DFT results

According to SevenNet-l3i5 (machine-learned potential), As2Cs2Ga2O in C2/m has a compression modulus of 19 GPa.
At the MACE-MPA-0 (machine-learned potential) level, Al2SSe2 in I4_1md shows a compression modulus of 26 GPa.
According to PBEsol, radium scandium bismuth oxide (Ra2ScBiO6) in Fm-3m has a compression modulus of 132 GPa.
At the PET-OMAD-S (machine-learned potential) level, indium gallium aluminum phosphide (In3GaAl2P6) in Pmm2 shows a compression modulus of 73 GPa.
According to PBEsol, Pd3MgO6 in Cmmm has a compression modulus of 192 GPa.
According to HSE06, ZnAu2Al in P4/mmm has a compression modulus of 130 GPa.
At the PBEsol level, Co5Pt in Cmmm shows a compression modulus of 244 GPa.
According to PBEsol, copper scandium telluride (CuScTe2) in I-42d has a compression modulus of 52 GPa.
At the SevenNet-0 (machine-learned potential) level, BaGa2 in Fd-3m shows a compression modulus of 34 GPa.
At the PBEsol level, Al2GaNP2 in P3m1 shows a compression modulus of 103 GPa.
At the MACE-MPA-0 (machine-learned potential) level, Ag3TiAl4 intermetallic in P4/mmm shows a compression modulus of 92 GPa.
According to PET-OMAD-S (machine-learned potential), Pt3Au2 intermetallic in P-3m1 has a compression modulus of 226 GPa.
According to PBEsol, Ga2Sc3N5 in C2/m has a compression modulus of 212 GPa.
At the PBEsol level, copper mercury gallium selenide (CuHg2GaSe4) in I-42m shows a compression modulus of 60 GPa.
At the PET-MAD-S 1.6 (machine-learned potential) level, Ba2SrZn in P4/mmm shows a compression modulus of 13 GPa.
At the PBEsol level, TiSiO4 (titanium orthosilicate) in Cmmm shows a compression modulus of 257 GPa.
According to PET-OMAD-S (machine-learned potential), AgPbSb in F-43m has a compression modulus of 56 GPa.
At the HISS level, Fe2PSiY in I4mm shows a compression modulus of 167 GPa.
According to rVV10, lithium osmium chloride (Li2OsCl6) in R-3 has a compression modulus of 22 GPa.
According to PBEsol, CsZn4P2As in P4/mmm has a compression modulus of 42 GPa.
According to PBEsol, LaAgCu4 in F-43m has a compression modulus of 113 GPa.
According to SevenNet-0 (machine-learned potential), BaMgO6SrTe in Cm (remark: doubtful: the cell is unstable against strain in DFT) has a compression modulus of 117 GPa.
At the PBEsol level, barium radium lead fluoride (BaRaPb2F8) in P4/mmm shows a compression modulus of 67 GPa.
According to MACE-MPA-0 (machine-learned potential), TaTiSi in I4/mmm has a compression modulus of 176 GPa.
According to PET-OMat-S (machine-learned potential), lanthanum zinc silicide (LaZn3Si) in I4mm has a compression modulus of 77 GPa.
According to PBEsol, Ge3SiSn2 in P3m1 has a compression modulus of 59 GPa.
According to PBEsol, ClCoO6Sr in P312 has a compression modulus of 119 GPa.
At the PBEsol level, YLu5Al2O2 in I4/mmm shows a compression modulus of 96 GPa.
At the PET-MAD-S 1.6+D3(BJ) (machine-learned potential) level, Cs2KRbSSe in I2_12_12_1 shows a compression modulus of 16 GPa.
At the PBEsol level, nickel copper silicide (Ni2CuSi) in I4/mmm shows a compression modulus of 219 GPa.
According to BEEF-vdW, CdSnTeO6 in P312 has a compression modulus of 100 GPa.
According to PBEsol, MoNiGa in P-62m has a compression modulus of 213 GPa.